[PW6B95-D3(BJ)//ωB97X-D3(BJ)] the gas-phase silylation HfI4 + Si2Cl6 → Hf(SiCl3)I3 + SiCl3I (remark: not checked against measurements; an atom bridges the metal and another atom in the product): ΔH_rxn at 298 K = 99.9 kJ mol⁻¹
[r²SCAN] wurtzite ZnO with cerium substituted on 4.17% of cation sites and a compensating cation-vacancy concentration of 4.17% of cation sites, fully relaxed, one Zn44Ce2O48 SQS, lowest unconstrained polarization switching pathway found for 48 f.u. (remark: not checked against measurements): polarization reversal barrier = 55.3 meV per formula unit
[HSE06 on r2SCAN geometries] non-crystalline In–Ga–Zn oxide with [In]:[Ga]:[Zn] = 10:1:1, In atom (bonded to 6 O at 2.06 to 2.48 Å), no defects, quench #6 (remark: such values missed their lab check, which had only other elements; a learned potential made the glass): indium-115 quadrupolar coupling C_Q = 338 MHz
[rev-vdW-DF2] cluster of 2 Ni atoms on α-cristobalite SiO2(101) terminated by 2.4 OSi(CH3)3 and 2.4 OH groups per square nanometer, lowest total energy among the structures sampled, no cluster-surface reaction (remark: the same calculation in r2SCAN+rVV10 missed its lab check; an atom lies within the surface; rests on an intact structure that is metastable against reacting with the surface): E_f/atom, referenced to the bulk metal = 2.94 eV
[LDA] w-GaN with 4.17% As on the anion sublattice, Ga48N46As2 periodic cell, no epitaxial constraint, relaxed lattice, free of domain walls (remark: not checked against measurements): e33 = 0.82 C m⁻², e31 = -0.41 C m⁻², e15 = -0.29 C m⁻², e31,f = -0.61 C m⁻²
[r²SCAN] IrO2 (space group P42/mnm), Au in solid solution, element-rich limits at μi = μi(pure element) or where a vacancy formation energy reaches zero, other compounds neglected (remark: this method missed its lab check; this route is in doubt): activation energy for Ir-vacancy-mediated diffusion at equilibrium under Ir-rich conditions, referenced to the most stable site = 8.34 eV, activation energy for Ir-vacancy-mediated diffusion at equilibrium under O-rich conditions, referenced to the most stable site = 5.48 eV
[rev-vdW-DF2] reaction Ti(N(CH3)2)2Cl2* → Ti(CH3NCH2)(N(CH3)2)Cl2* + H* on Si/Ti-terminated Ti5Si3(0001) (remark: this method puts whole depositions too far uphill; the program warned about an electronic state): energy of reaction with all species adsorbed separately = -1.22 eV
[r2SCAN+rVV10] clean Rh(111) surface, loss peak (mostly the symmetric C-H stretch of CH3 bonded to Al) in the infrared difference spectrum (after less before, reacting groups only, field normal to the surface, 20 cm-1 line width) of the step Cl* + AlMe2* → AlMe2Cl (earlier: AlMe2Cl monomer dissociates at its bond to Cl), slab model with a cell area of 1.0 nm² (remark: such values missed their lab check in r2SCAN+rVV10; the product may have lower forms): harm. freq. = 3009 cm^-1
[PBEsol with a finer k-mesh on r2SCAN+rVV10 geometries] a shorted capacitor of wurtzite Al0.67Sc0.33N (0001) on Mo(110) and under Ru(0001), 8 cation planes thick, ordered alloy with zigzag chains of the rarer cation, bcc Mo and hcp Ru strained to fit the film, abrupt single-domain model, polarized away from the top interface (remark: the same calculation in HSE06 missed its lab check): n-type SBH (polarization away from the interface) = 1.26 eV, φBn at the interface where P points from the film into the electrode = 1.10 eV, Schottky barrier for holes ΦBp (P away from the contact) = 1.51 eV, EF − EV at the interface that the polarisation points towards = 1.68 eV
[rev-vdW-DF2] outward transport of fluorine atoms at the NiSi2 (111) facet terminated by silicon, F adlayer at 9.8 at./nm² (5 at./cell), only the most weakly held atom starting below the surface, from its energetically preferred site within a depth of 2.58 Å to its preferred surface site (remark: not checked against measurements; the saddle leads to a state with another adatom moved; not the effective barrier, as the route passes a lower minimum that would trap the atom): ETS − EIS without zero-point energy = 0.00 eV
[r²SCAN] nitrogen vacancy near the Si3N4/Si(111) interface, within a-Si3N4, 5.4 Å beyond interface 1, first shell of 3 Si (remark: one site in one model; shallow levels aren't counted; the defect moves or rebonds away from this site): q(EF = E_VBM), Si = 1 e, q(EF = EC), Si = -1 e
[HSE] 2H-AlN, zirconium–vacancy defect pair (ZrAl–VN), charge q = 0, electron spin 1, symmetry ≈ Cs: combined contribution of all aluminum atoms to the net spin magnetisation = 0.75 electrons, combined contribution of all nitrogen atoms to the net spin magnetisation = 0.46 electrons, combined contribution of all zirconium atoms to the net spin magnetisation = 0.79 electrons
[r²SCAN] amorphous Ga-Zn oxide (Ga:Zn = 2:1), Ga atom (with a share of the trapped electrons; neighbours O at 1.83, 1.89 and 1.90 Å; nearest metal Ga at 2.47 Å; 1.27 Å from the defect) at an O vacancy with one H 3.5 Å away (charge -1; as H on metal; the missing O was bonded to 2 Ga and 1 Zn; the metals nearest to the vacant site are Ga at 1.3 Å, Ga at 1.8 Å, Zn at 2.1 Å, Ga at 3.2 Å and Ga at 3.5 Å) (remark: not checked against measurements; a learned potential made the glass; metals trap two of the electrons; without the cell's charged background, about 0.2 eV higher per unit of positive charge; with the core hole its sign may differ): Ga 1s binding energy shift without final-state effects, relative to the Ga average in the defect-free film = -0.51 eV, initial-state Ga 1s core-level binding energy shift relative to the same atom in the defect-free structure = -0.20 eV
[TASK] N on O's site near the interface of SiO2 on the polar faces of GaN, 1.2 Å into the amorphous SiO2 from interface 2, the N face, (000-1), of GaN against SiO2, at a site bonded to 2 Si (remark: one site in one model; includes a wider rearrangement of the stack; not converged with the cell's size; the same calculation in HSE06 missed its lab check): effective correlation energy U for defect charge q = +2 = 1.10 eV, effective correlation energy U for defect charge q = +1 = 1.78 eV, effective correlation energy U for defect charge q = 0 = -0.58 eV
[r²SCAN] uncovered MgO(100) substrate, one impact of a neutral 35 eV Ar atom, incident along the normal, aimed at a point 0.1 Å from the highest Mg atom, on a line that passes 0.10 Å from Mg at the top and 0.09 Å from O 2.1 Å below the top, slab at 0 K, at the moment of the greatest force on the projectile (remark: not checked against measurements; one trajectory, not a mean): E_pot − E_pot(slab at rest, projectile at ∞) = 15.62 eV
[HSE] tetragonal PbTiO3 (space group P4mm), K on Ti's site, with the pure elements as reservoirs (remark: a hybrid suits this metal reservoir poorly; not checked against measurements): formation energy with the Fermi level at midgap = 7.32 eV, most stable charge state with the Fermi level at midgap = -3 e, defect formation energy at the valence band maximum (q = -1) = 11.05 eV, defect formation energy at the valence band maximum (q = -3) = 11.99 eV
[PBEsol with a finer k-mesh on r2SCAN+rVV10 geometries] MFM capacitor of tetragonal (P4mm) PbTiO3 (001) with its Ru-terminated RuAl(001) top and bottom electrodes shorted, 16 cation planes thick, ending in TiO2 below and PbO above, CsCl-type RuAl strained to fit the film, abrupt single-domain model, at the bottom electrode (remark: the same calculation in r2SCAN+rVV10 missed its lab check; the electrode is strained by up to 8.0%; carriers spilled into the film in r2SCAN+rVV10, so barriers and fields reflect a pinned band edge, not the interface; includes any change in the interface's bonding): electron barrier change ΔΦn upon polarization switching (away from the electrode minus toward it) = 0.75 eV
[r²SCAN] non-crystalline In–Ga–Zn oxide with [In]:[Ga]:[Zn] = 2:1:2, In atom (bonded to 6 O; 2.61 Å from the defect) at interstitial H (charge -1; as a hydroxyl; nearest metals Zn at 2.6 Å, In at 2.6 Å, In at 2.9 Å, In at 2.9 Å and In at 3.0 Å) (remark: not checked against measurements; a learned potential made the glass; it may ionize in a larger cell; metals trap two of the electrons, and in HSE06 such forms are almost never as stable as charge +1; without the cell's charged background, about 0.2 eV higher per unit of positive charge; with the core hole its sign may differ): In 1s binding energy shift without final-state effects, relative to the In average in the defect-free film = -0.79 eV, initial-state In 1s core-level binding energy shift relative to the same atom in the defect-free structure = -0.28 eV
[HSE] c-Si, carbon–zinc defect pair (CSi–ZnSi), global-minimum configuration found for each charge state: relaxation volume for q = -1, EF at the VBM = -21.6 Å^3, relaxation volume for q = -1, EF at the CBM = -18.8 Å^3, minimum dE_f/dε over defect orientations for biaxial tensile strain in the (001) plane, q = -1, EF at the VBM = 127 meV/%, (dE_f/dε_∥)_max over orientations, (001) biaxial strain, tension positive, q = -1, EF = E_VBM = 186 meV/%, lowest slope of formation energy vs. tensile strain among defect orientations, uniaxial stress along [110], charge -1, Fermi level at the valence band maximum = 50 meV/%, max. dE_f/dε over orientations (uniaxial stress ∥ [110], tensile ε > 0, q = -1, EF = E_VBM) = 123 meV/%
[r2SCAN ΔSCF on r2SCAN+rVV10 geometries] bare RuAl(110), F atom (bonded to Ta, and to Al of the surface) of intact adsorbed TaF5, coverage 1.00 per nm² (remark: not checked against measurements): ΔEB(F 1s) + Φ(adsorbate-free surface), relative to the average over 5 F bonded to Ta in gaseous TaF5 = -3.63 eV, initial-state part of the F 1s shift (relative to F bonded to Ta in gaseous TaF5, a mean over 5 such atoms, after adding the adsorbate-free surface's work function) = -0.89 eV, final-state (screening) part of the F 1s shift (relative to F bonded to Ta in gaseous TaF5, a mean over 5 such atoms, after adding the adsorbate-free surface's work function) = -2.74 eV
[rev-vdW-DF2] HCO adsorbed on the Ru(10-15) surface with 1.8 preadsorbed EtCp ligands per nm², periodic surface cell of 1.69 square nanometres (remark: this method missed its lab check on clean surfaces): formation energy relative to CH4(g), H2O(g) and H2(g) = 0.81 eV
[HSE06 ΔSCF on r2SCAN+rVV10 geometries] hydroxylated α-Al2O3(0001), with 15.3 bridging OH per nm², C atom (in C4H10AlO; bonded to 2 H, C and Al) of the adsorbed product of the step O-AlEt2* + H2O2 → O-AlEt(OEt)* + H2O (earlier: AlEt3 monomer binds at O-H and loses Et as C2H6), coverage 0.73 per nm² (remark: its lab check passed, but had no case like this; the product may have lower forms): C 1s core-level binding energy (CLBE, from the surface's pre-adsorption vacuum level, aligned to one measured peak) = 287.74 eV
[transition-state theory with Eckart tunneling on ωB97M-V//ωB97X-D3(BJ)] gas-phase ligand exchange between HfF4 and BCl3 to form HfClF3 and BCl2F (remark: not checked against measurements; overstated, as the saddle lies below the reactants): log10 of the high-pressure-limit rate constant (cm³ molecule⁻¹ s⁻¹) at 100 °C = -11.9, log10 of the high-pressure-limit rate constant (cm³ molecule⁻¹ s⁻¹) at 200 °C = -12.2, log10 of the high-pressure-limit rate constant (cm³ molecule⁻¹ s⁻¹) at 300 °C = -12.4, log10 of the high-pressure-limit rate constant (cm³ molecule⁻¹ s⁻¹) at 400 °C = -12.6
[r²SCAN] low-density non-crystalline InGaZnO4 (mass density 5.53 g/cm³), O atom (bonded to 2 In and 1 Ga; 2.88 Å from the defect) at an O vacancy with one H 2.2 Å away (charge -1; as H on metal; the missing O was bonded to 2 In and 1 Ga; the metals nearest to the vacant site are In at 1.4 Å, In at 1.9 Å, Ga at 2.9 Å, Zn at 3.0 Å and Ga at 3.1 Å) (remark: not checked against measurements; a learned potential made the glass; it may ionize in a larger cell; metals trap two of the electrons, and in HSE06 such forms are almost never as stable as charge +1; without the cell's charged background, about 0.2 eV higher per unit of positive charge; with the core hole its sign may differ): O 1s binding energy shift without final-state effects, relative to the O average in the defect-free film = -0.59 eV, initial-state O 1s core-level binding energy shift relative to the same atom in the defect-free structure = -0.14 eV
[r²SCAN] ZB InP, interstitial aluminum atom (Al_{i}), defect charge +2, spin magnetic moment 1 μB: on-site IFC of Al (isotropic) = 7.0 eV/Å²
[ωB97M-V//ωB97X-D3(BJ)] the gas-phase abstraction MoH2(EtCp)2 + CH3 → MoH2(cyclo[C(CH2CH2)CHCHCHCH])(EtCp) + CH4 (remark: this method missed its lab check on transition metals' reaction enthalpies): ΔH_rxn at 298 K = -14.1 kJ mol⁻¹, ΔG_rxn (100 °C, 1 bar) = -13.7 kJ mol⁻¹, ΔG_rxn (200 °C, 1 bar) = -13.6 kJ mol⁻¹, ΔG_rxn (300 °C, 1 bar) = -13.4 kJ mol⁻¹, ΔG_rxn (400 °C, 1 bar) = -13.2 kJ mol⁻¹
[PBEsol ΔSCF on r2SCAN+rVV10 geometries] clean β-Si3N4(10-10) surface, Al atom (in CH3Al; bonded to C, and to 3 N of the surface) of reacted AlMe3 (split into CH3Al (on N) and 2 × CH3 (on Si)), 0.76 nm⁻² coverage (remark: not checked against measurements; other products may be lower): binding-energy shift ΔEB of the Al 2p3/2 level relative to Al with 3 C neighbors in gaseous Me3Al = 0.17 eV
[r²SCAN] non-crystalline In–Ga–Zn oxide with [In]:[Ga]:[Zn] = 2:1:1, O atom (neighbours Ga at 1.92 Å (which has 4 O), Zn at 2.13 Å (4 O), Zn at 2.13 Å (4 O), In at 2.28 Å (4 O); 4.52 Å from the defect) at an O vacancy (charge +1; the missing O was bonded to 2 In, 1 Ga and 1 Zn; nearest metals Ga at 2.2 Å, Zn at 2.2 Å, In at 2.4 Å, In at 2.7 Å and In at 3.2 Å) (remark: not checked against measurements; a learned potential made the glass; this form is never the stable one in HSE06): ¹⁷O Fermi contact term = -60.7 MHz, principal ¹⁷O HFCC (smallest in magnitude) = -52.3 MHz, ¹⁷O hyperfine principal value (intermediate in magnitude) = -52.5 MHz, largest-magnitude principal component of the oxygen-17 hyperfine interaction = -77.2 MHz
[r2SCAN with half a core hole] non-crystalline In–Ga–Zn oxide with [In]:[Ga]:[Zn] = 4:2:3, O atom (neighbours Ga at 1.90 Å (which has 4 O), Zn at 1.96 Å (4 O), In at 2.13 Å (5 O), Zn at 2.14 Å (4 O); 2.1 Å from the defect) at an O vacancy (charge +2; the missing O was bonded to 1 Ga and 2 Zn; nearest metals Zn at 2.0 Å, Ga at 2.1 Å, Zn at 2.3 Å, In at 3.5 Å and Ga at 3.6 Å), broadened by 1 eV, energy scale aligned to the experimental peak of ZnO (remark: not checked against measurements; a learned potential made the glass): X-ray absorption cross-section σ at O K-edge peak 1 of 3 = 1.20 Mb, σ_abs at O K-edge peak 2 of 3 = 0.78 Mb, O K-edge XAS peak height (absolute cross section, 3rd of 3 peaks) = 0.75 Mb
[PBEsol ΔSCF on r2SCAN+rVV10 geometries] clean Cu(100) surface, O atom (bonded to O, and to 2 Cu of the surface; one of 2 alike) of intact adsorbed O3, 0.99 nm⁻² coverage (remark: at best metastable, as a reacted form is lower): O 1s BE (vs. EF, one-point calibration to experiment) = 531.08 eV
[LC-ωPBE-D3(BJ)/SMD//B3LYP-D4] HF/AcOH-induced Si–O scission in Si(OH)2F-OSiH3 (a cluster mimicking SiO2) in aqueous medium, explicit solvation by 3 extra waters, 1 molar etchant in preassociated form, associative channel (remark: this method missed its lab check): Gibbs free energy of the reactant complex relative to the separated reactants at 25 °C = 10.6 kJ mol⁻¹
[r2SCAN+rVV10 with HSE06 band edges] 2H-MoTe2 (space group P63/mmc), I on Te's site, with the pure elements as reservoirs (remark: not checked against measurements): formation energy with the Fermi level at midgap = 0.75 eV, most stable charge state with the Fermi level at midgap = 1 e